Computed values

barium tetragermanate-type BaSi4O9 (#150), Be_i | the study of a defect (r2SCAN, against HSE06's band edges, with one trapped carrier's self-interaction removed) | defect formation energy at mid-gap under the most favorable growth conditions: 0.95 eV | formation energy of the interstitial with the Fermi level at midgap, referenced to the pure element: -0.76 eV
SrLaScO4 (Cmc21) | r2SCAN+U ΔSCF, scaled to measurement | estimated E_abs (Ce³⁺, lowest 4f→5d): 3.49 eV